Simulation summary

Within PBEsol ΔSCF on r2SCAN+rVV10 geometries, a surface Ir atom (bonded to 9 Ir, and to O and C of the adsorbate; 1.3 Å below the adsorbate-free surface's top heavy atom) beside reacted CoCp(CO)2 (split into C6H5CoO (on Ir) and CO (on Ir)) on p(2×2)-O/Ir(111) (0.25 ML, fcc hollow) (at a coverage of 0.98/nm²) (remark: its lab check passed, but had no case like this; other products may be lower) is found to have an Ir 4f7/2 core-level binding energy (CLBE, Fermi-level reference, aligned to one measured peak) of 60.48 eV and an Ir 4f7/2 binding energy shift relative to the substrate peak of -0.32 eV.